DFT results

Formula	Space group	Method	Magnetic moment [μB per atom]
KOsF₈	P4/nmm	DFT (r2SCAN)	0.00
CeZn₅	P6/mmm	DFT (r2SCAN)	0.00
Sc₂MgC	R-3m	DFT (r2SCAN)	0.00
Cs2MgNp2Se6	C2/m	r2SCAN+rVV10	0.00
Ra₂UF₈	C2/m	r2SCAN+U	0.18
Eu2Cl5	C2/c	r2SCAN+rVV10	1.86
MnScCr₂Se₆	R3	DFT (r2SCAN)	1.00
Co₂CrSi Heusler alloy	-	DFT (r2SCAN)	1.00
CrRh₃Ga₂	Cmmm	DFT (r2SCAN)	0.00
ScHfNb	P4/nmm	DFT (r2SCAN)	0.07
Sr3YMn2O8	Amm2	r2SCAN+U	0.50
VNi₉Sb₂	P4/mmm	DFT (r2SCAN)	0.00
Na₂Tl₃OsO₆	C2/m	DFT (r2SCAN)	0.08
Sr₃PaO₆	R-3	DFT (r2SCAN)	0.10
Ti3TaMn	C2/m	DFT (r2SCAN)	0.00
Li2V(CO3)2	P21/c	r2SCAN+U	0.00
Rb₂AgPa₂Se₆	C2/m	r2SCAN+rVV10	0.09
Rb₃Mo₁₀O₃₀	C2/m	r2SCAN+U	0.02
La4InGe	C2/c	DFT (r2SCAN)	0.00
Sc₂Co₃Zn	P6₃/mmc	DFT (r2SCAN)	0.61
Gd₂GeO₄(CO₃)	P-1	DFT (r2SCAN)	0.00
Na₃CeAc₂S₆	C2/m	r2SCAN+rVV10	0.08
TlCdMnBr5	C2/c	r2SCAN+U+rVV10	0.00
Mo₁₂FeSi₃	Pmmm	DFT (r2SCAN)	0.00